DFT results

tetragonal Be₃As₄Se in P-4m2; r²SCAN; ρ_calc: 4.56 g cm⁻³; signed distance to the hull of all other phases (positive above): 30 meV atom⁻¹; cohesive energy per atom: 3.56 eV per atom